First-principles data

crystal	space group	system	theory	remark	result
niobium	#229	B interstitial, P_B2H6 = P_H2 = 1 bar, solid solution only, compounds not considered	PBEsol on rescaled r2SCAN geometries	the same calculation in r2SCAN missed its lab check on heats of solution; beyond the dilute limit, so only a formal value	log10 of the solubility in B atoms per host atom (100 °C) 5.3; log10 of the solubility in B atoms per host atom (400 °C) 5.4; log10 of the solubility in B atoms per host atom (800 °C) 5.6
palladium silicide	#189	B interstitial, P_B2H6 = P_H2 = 1 bar, solid solution only, compounds not considered	PBEsol on rescaled r2SCAN geometries	not checked against measurements	log10 of the solubility in B atoms per host atom (100 °C) -6.5